| Crystal | Space group | Theory | Remark | Result |
|---|---|---|---|---|
| TaAs2 (20-1) grown on PtSb (10-10) | - | r2SCAN+rVV10 | - | work of separation per unit area 1.10 J m-2; minimum atom–atom distance between film and substrate 2.56 angstrom; work function difference (TaAs2 minus PtSb) 0.616 eV |
| Pnma LaLuO3(100) on R-3m NaLuS2(10-14) | - | r2SCAN+rVV10 | - | work of separation per unit area 1.09 J m-2; minimum atom–atom distance between film and substrate 2.10 angstrom; interface dipole -0.459 eV |
| La4CoSn | C2/m | r2SCAN | - | shear elastic modulus 16 GPa; Young modulus 41 GPa |
| HoTe (100) grown on TlInTe2 (211) | - | r2SCAN+rVV10 | - | minimum atom–atom distance between film and substrate 2.94 angstrom; interface dipole -1.11 eV |
| Pnma Ni2Ge(001) on P63/mmc Sc2O2S(0001) | - | r2SCAN+rVV10 | this method failed a lab check: work of separation | work of separation per unit area 1.29 J m-2 |
| MgBr2 (0001) grown on CaO (100) | - | r2SCAN+rVV10 | - | work of separation per unit area 0.266 J m-2; minimum atom–atom distance between film and substrate 3.26 angstrom; interface dipole -0.252 eV |
| PbS (100) grown on CaTe (100) | - | r2SCAN+rVV10 | - | work of separation per unit area 0.437 J m-2; minimum atom–atom distance between film and substrate 2.88 angstrom; interface dipole -0.119 eV |
| TiO2 (101) (I41/amd) on an Al6Ge5 (10-11) substrate | - | r2SCAN+rVV10 with HSE06 band edges | - | valence band lineup (TiO2 measured from Al6Ge5) -2.96 eV; conduction band lineup (TiO2 measured from Al6Ge5) -0.174 eV |